Task: estimate the MACE-MPA-0 (machine-learned potential) result for Ta<sub>2</sub>NbCN<sub>2</sub> [Amm2].
Answer: E<sub>f</sub> -0.74 eV/atom

Q: What does MACE-MPA-0+D3(BJ) (machine-learned potential) give for In<sub>2</sub>Ga<sub>2</sub>Se<sub>3</sub>Te [P3m1]?
A: The E<sub>f</sub> is -0.46 eV/atom.

Task: estimate the PET-OMAD-S (machine-learned potential) result for CuTe<sub>2</sub>I [P2<sub>1</sub>/c].
Answer: E<sub>f</sub> -0.14 eV/atom

Q: What does LDA give for Al<sub>2</sub>AsN [Cm] (remark: doubtful: it includes the strain energy of another functional's geometry)?
A: The E<sub>f</sub> is -0.75 eV/atom.

Task: estimate the r2SCAN+rVV10 result for W4SeTe7 [Cm] (remark: doubtful: it includes the strain energy of another functional's geometry).
Answer: E<sub>f</sub> -0.12 eV/atom

Q: What does GGA-PBE give for SbCrO<sub>3</sub> [R32]?
A: The E<sub>f</sub> is -1.40 eV/atom.

Task: estimate the PET-OMAD-S (machine-learned potential) result for In<sub>2</sub>CS [R3m].
Answer: E<sub>f</sub> 0.26 eV/atom

Q: What does GGA-PBE give for Ga3AlO6 [R3]?
A: The E<sub>f</sub> is -2.08 eV/atom.

Q: What does rev-vdW-DF2 give for a sheet of rhombohedral BN (1L)?
A: The E<sub>f</sub> is -1.31 eV/atom.

Task: estimate the r²SCAN result for ilmenite NaSbO<sub>3</sub>.
Answer: E<sub>f</sub> -1.86 eV/atom

Q: What does PBE+D3(BJ) give for K<sub>2</sub>AlInTe<sub>4</sub> [I-42m]?
A: The E<sub>f</sub> is -0.76 eV/atom.

Q: What does MACE-MPA-0 (machine-learned potential) give for BaPbTi<sub>2</sub>O<sub>6</sub> [Pmm2]?
A: The E<sub>f</sub> is -2.85 eV/atom.